Calculated properties

With harmonic transition-state theory on r2SCAN+rVV10//rev-vdW-DF2, we obtain for *CH3CCH2 + *O → *CH3CCH + *OH on Mo(110) (remark: the same calculation in rev-vdW-DF2 missed its lab check on barriers; a lower path, on which other bonds change too, may exist) a lg(k_f/s⁻¹) at 200 °C, site-normalised, unit coverages of 0.0, a lg(k_f/s⁻¹) at 300 °C, site-normalised, unit coverages of 2.3, a lg(k_f/s⁻¹) at 400 °C, site-normalised, unit coverages of 4.0 and a lg(k_rev/s⁻¹) at 300 °C, site-normalised, unit coverages of 1.5. With harmonic transition-state theory on r2SCAN+rVV10//rev-vdW-DF2, we obtain for scission of surface-bound CCHCHCC into surface-bound CCHCHC and a carbon adatom on Ru(10-11) (remark: the same calculation in rev-vdW-DF2 missed its lab check on barriers) a base-10 logarithm of the forward reaction rate constant in s⁻¹ at 200 °C of 5.7, a base-10 logarithm of the forward reaction rate constant in s⁻¹ at 300 °C of 7.0, a base-10 logarithm of the forward reaction rate constant in s⁻¹ at 400 °C of 7.9 and a lg(k_rev/s⁻¹) at 300 °C, site-normalised, unit coverages of -5.0. Calculations on the surface reaction SiCl2_ads → SiCl_ads + Cl_ads on single-crystal Rh(211) with harmonic transition-state theory on optB88-vdW//rev-vdW-DF2 (remark: the same calculation in rev-vdW-DF2 missed its lab check on barriers) yield a base-10 logarithm of the forward reaction rate constant in s⁻¹ at 200 °C of 12.2, a base-10 logarithm of the forward reaction rate constant in s⁻¹ at 300 °C of 12.2, a base-10 logarithm of the forward reaction rate constant in s⁻¹ at 400 °C of 12.3, a lg(k_rev/s⁻¹) at 300 °C, site-normalised, unit coverages of 1.9 and a log₁₀ of the surface reaction probability per collision from the gas phase at 300 °C of 0.0. With harmonic transition-state theory on RPBE//rev-vdW-DF2, we obtain for the reaction H2O* + O* → 2 OH* on Ir(211) a lg(k_f/s⁻¹) at 200 °C, site-normalised, unit coverages of 9.8, a lg(k_f/s⁻¹) at 300 °C, site-normalised, unit coverages of 10.1, a lg(k_f/s⁻¹) at 400 °C, site-normalised, unit coverages of 10.3 and a lg(k_rev/s⁻¹) at 300 °C, site-normalised, unit coverages of 8.0.